rev-vdW-DF2 predicts that the reaction Ir(EtCp)(cod)* + O* → Ir(cyclo[CCH2CH2CHCHCH2CH2CH])(EtCp)* + OH* on Ir(100) (cod: 1,5-cyclooctadiene) (remark: this method missed its lab check; a lower minimum lies just before the saddle) has an activation energy relative to the separately adsorbed reactants of 1.83 eV.
RPBE//rev-vdW-DF2 gives ZrBr4* + AlI2* → AlBrI2* + ZrBr3* over Al-terminated ZrAl3(110) in the D0_23 structure (remark: further bonds break past the saddle) an activation energy relative to the separately adsorbed reactants of 0.85 eV.
r2SCAN+rVV10//rev-vdW-DF2 gives the reaction Rh(CH2CHCHCH2)(Cp)* + H* → Rh(CH2CHCHCH2)* + CpH* on Rh(211) precovered with 11.2 H per nm² (1.78 nm² cell) (remark: the same calculation in rev-vdW-DF2 missed its lab check on clean surfaces' barriers; the barrier may be too low, as DFT didn't follow the whole path; DFT didn't follow the whole path; the slab's lower magnetic state isn't used) an activation energy relative to the separately adsorbed reactants of 0.83 eV.